Formula & Space group & System & Method & Remark & Result \\
\hline
Co_2 on α-cristobalite SiO2(101) with 4.9 F/nm² & - & minimum-energy configuration found, non-reacted with the surface & HSE06+D3(BJ)//r2SCAN+rVV10 & the same calculation in r2SCAN+rVV10 missed its lab check & E_b/n relative to isolated adatoms (positive = attractive) 0.75 eV; detachment energy of one atom to an isolated adatom 1.51 eV; per-atom atomization energy of the supported cluster, to free atoms and the bare surface 0.84 eV \\
N_Si in C54-TiSi2(131) (Si/Ti termination, site depth 2.8 Å) & - & a < b < c setting, N relaxes off-site & r2SCAN+rVV10 on rescaled rev-vdW-DF2 geometries & the same calculation in rev-vdW-DF2 missed its lab check on pure metals & ΔE_sub (N from NH3(g) − 3/2 H2(g), Si to Si(s)) 2.30 eV; E_seg (vs. equivalent site 4.6 Å deep, negative when this site is preferred) -0.44 eV \\
amorphous indium gallium zinc oxide with an atomic ratio of In:Ga:Zn = 1:1:4 & - & O atom (bonded to 1 Ga and 3 Zn at 1.87 to 2.01 Å), quenched, defect-free, sample ID 1 & DFT-r2SCAN & such values missed their lab check; a learned potential made the glass & oxygen-17 quadrupolar coupling C_Q 2.43 MHz; quadrupolar asymmetry 0.64 \\
(107)[010] symmetric tilt GB in C11b-structured MoSi2 & - & - & RPBE & not checked against measurements & work of separation (W_sep) 2.53 J m-2 \\
amorphous indium gallium zinc oxide with an atomic ratio of In:Ga:Zn = 1:3:6 & - & O atom (bonded to 2 In, 1 Ga and 1 Zn at 1.95 to 2.24 Å), quenched, defect-free, sample ID 4 & LAK on r2SCAN geometries & such values missed their lab check; a learned potential made the glass & oxygen-17 quadrupolar coupling C_Q 2.22 MHz \\
freestanding ZrO2 membrane with (110) faces and 8 cation layers, derived from the polar oIII polymorph (Pca2_1) & - & polar axis along c, 4 H2O adsorbed on each surface per 37 Å² cell & one-shot HSE06 on r2SCAN+rVV10 orbitals and geometries & not checked against measurements; some molecules are loosely bound and turn easily; sensitive to the arrangement of H; the k-mesh can miss a band edge & mean electron affinity χ of the two faces, referenced to the bulk conduction band minimum 1.94 eV \\
CaPdCd2 & Pnma & r2SCAN structure, axes c < a < b & DFT-PBEsol & - & v_F (Fermi-surface average) 5.66 ×10⁵ m/s \\
gaseous GeMeBr & - & name: bromo(methyl)germanium & r2SCAN-D4//ωB97X-D3(BJ) & not checked against measurements & IP_vert 8.80 eV; adiabatic ionization energy (AIE) 8.50 eV; EA_vert 1.05 eV; adiabatic electron affinity (AEA) 1.23 eV; VDE (anion) 1.36 eV \\
the aqueous cleavage of the Si-N bond of SiCl(OH)2-NHSiH3 (a cluster model of nitride with leftover Cl) by HF with H3O⁺ & - & 3 further explicit waters, etchant at 1 mol/L, its parts already together, associative path & r2SCAN-D4/SMD//B3LYP-D4 & this method missed its lab check & ΔG(separated reactants → reactant complex) at 25 °C 22.4 kJ/mol; ΔG of TS1 for Si-F bond formation at 25 °C with respect to the separate reactants 45.8 kJ/mol; Gibbs free energy of the intermediate (adduct) relative to the separated reactants at 25 °C -24.6 kJ/mol; G_rel(TS2) at 25 °C (Si–N bond rupture, isolated reactants = 0) 4.9 kJ/mol; ΔG of the product complex vs. separated reactants (25 °C) -60.2 kJ/mol \\
amorphous indium gallium zinc oxide with an atomic ratio of In:Ga:Zn = 1:1:2 & - & O atom (bonded to 2 Ga and 2 Zn; 3.40 Å from the defect) at interstitial H (charge +1; as a hydroxyl; nearest metals Zn at 2.3 Å, Zn at 2.5 Å, Ga at 2.5 Å, In at 2.9 Å and Ga at 3.0 Å) & DFT-r2SCAN & such values missed their lab check; a learned potential made the glass; the sign means little, as η is near 1 & oxygen-17 quadrupolar coupling C_Q -3.31 MHz; quadrupolar asymmetry 0.94 \\
β-Si3N4(0001) surface with 6.0 NH2/nm² and 6.0 NH/nm² & - & reaction N-MoF5* + NH3 → N-MoF4(NH2)* + HF (co-reactant's ligand exchange; following N-H* + MoF6 → N-MoF5* + HF; the grafted Mo is bonded to one N of the surface; one surface proton has also moved), 1.50 nm² surface cell & transition-state theory on ωB97M-V//r2SCAN+rVV10 & r2SCAN+rVV10 missed its lab check on barriers; the products lie above the transition state; the saddle may be that of another motion & log10 of the reaction rate per free site in s⁻¹ from the gas at 1 Torr and 100 °C -3.2; log10 of the reaction rate per free site in s⁻¹ from the gas at 1 Torr and 200 °C -2.4; log10 of the reaction rate per free site in s⁻¹ from the gas at 1 Torr and 300 °C -1.9; log10 of the reaction rate per free site in s⁻¹ from the gas at 1 Torr and 400 °C -1.5; log10 k (s⁻¹) for barrier crossing from the adsorbed state, 100 °C 0.3; log10 k (s⁻¹) for barrier crossing from the adsorbed state, 200 °C 2.5 \\
InN(10-10) clean surface & - & reaction Ga(CH3)3(g) → Ga(CH3)2* + CH3* (dissociative adsorption; Ga(CH3)2 goes to the N atom and CH3 to the In atom) at two bonded surface atoms (bare In and bare N), 1.61 nm² surface cell & r2SCAN+rVV10 & - & ΔZPE‡ (transition state minus adsorbed state) -0.03 eV; zero-point energy correction to the transition-state energy relative to the separated reactants 0.02 eV; ZPE correction to the adsorption energy of the unreacted adsorbed state 0.04 eV; zero-point vibrational energy (ZPVE) correction to the reaction energy of the product relative to the separated reactants 0.06 eV \\
aqueous cleavage of the Si-Si bond of SiF-Si across the dimer of a nine-atom cage cut from Si(100) and capped with H (a cluster model of silicon) by F⁻ & - & 3 additional explicit H₂O, etchant at 1 mol L⁻¹, associative reaction path & PBE0-D3(BJ)/SMD//B3LYP-D4 & this method missed its lab check; the change with temperature is unreliable & base-10 logarithm of the per-bond Eyring rate in s⁻¹ at 80 °C and an etchant concentration of 1 mol L⁻¹ 3.4 \\
InMe3 adsorbed on Ru(0001), with a quarter layer of O in hcp hollows (2×2) & - & 0.99 intact molecules per nm² & r2SCAN+rVV10 & at best metastable, as a reacted form is lower in r2SCAN+rVV10 & surface distortion energy 0.03 eV; adsorbate distortion energy 0.23 eV; adsorbate-slab interaction energy, excluding deformation energies -1.69 eV; ΔE_c,nl on adsorption (nonlocal dispersion term) -0.68 eV \\
adatom of O on free-standing monolayer WS2 (2H) under 2% biaxial compression & - & - & r2SCAN+rVV10 & not checked against measurements & formation energy of the neutral defect relative to gas-phase O2 -0.39 eV \\
the gas-phase protolysis WOCl4 + HCOOH → WO(HCOO)Cl3 + HCl & - & - & transition-state theory with Eckart tunneling on PBE0-D3(BJ)//ωB97X-D3(BJ) & the same calculation in ωB97M-V missed its lab check on rates; overstated, as the saddle lies below the reactants & log₁₀[k_∞(100 °C)/(cm³ molec⁻¹ s⁻¹)] -13.9; log₁₀[k_∞(200 °C)/(cm³ molec⁻¹ s⁻¹)] -13.9; log₁₀[k_∞(300 °C)/(cm³ molec⁻¹ s⁻¹)] -13.8; log₁₀[k_∞(400 °C)/(cm³ molec⁻¹ s⁻¹)] -13.8 \\